Crystal  Space group  System  Functional  Remark  Result
Sn₃Au₂Pt  R3̄c  Ge atom occupying a Sn lattice site, 1 in 12  PET-OMAD-S (machine-learned potential)  -  substitutional energy 0.5 eV
L12 Ni₃Pt  -  Ca atom occupying a Pt lattice site, 1 in 8  DFT-r2SCAN  -  average DOS within approximately ±0.4 eV of the Fermi level 1.034 states/eV per atom; spin polarisation in the vicinity of the Fermi level -67.11 %; net μ_spin per cell 19.65 Bohr magnetons; max. atomic spin moment m_s 0.786 Bohr magnetons
Au₂Nb₃  I4/mmm  Y atom occupying an Au lattice site, 1 in 10  TM  -  average DOS within approximately ±0.4 eV of the Fermi level 0.716 states/eV per atom
ordered GaP₀.₅As₀.₅  P2₁/m  (010) slab, 13.7 Å film  MS-B86bl  doubtful: it includes the strain energy of another functional's geometry  specific surface energy 0.7 J/m²
orthorhombic PZO  -  -  DFT-PBEsol  -  E_form -2.5 eV/atom
SrRuNiO6  P312  -  DFT-PBEsol  without LO-TO splitting  highest Γ-point phonon frequency 688 cm-1
Ag3PS4  Pmn21  Ca substituting for Ag (site 2 of 2), 1 in 12  vdW-DF3-opt1  doubtful: it includes the strain energy of another functional's geometry  substitutional energy -2.4 eV
LaLuO3  P63/mmc  (11-20) surface, 5.7 Å film  DFT-r2SCAN  -  specific surface energy 1.2 J/m²
AgNCO  P21/m  Li substituting for Ag, 1 in 8  DSH  -  calculated maximum gap around the Fermi energy 5.948 eV; calculated highest occupied to lowest unoccupied eigenvalue gap 5.948 eV
wolframite-type indium niobate  -  Al atom occupying an In lattice site, 12.5% Al  DFT-PBEsol  doubtful: the cell isn't fully relaxed  calculated maximum gap around the Fermi energy 3.231 eV; calculated highest occupied to lowest unoccupied eigenvalue gap 3.231 eV
CuBaBSe₃  C2/m  -  HSE12s+SOC  -  calculated E_g (direct) 1.577 eV; harmonic mean of the directional hole effective masses 0.563 m₀
Cd₄BeSSe₄  R3m  (112̄0) slab, 6.2 Å film  DFT-PBEsol  -  valence band maximum below the vacuum level 5.8 eV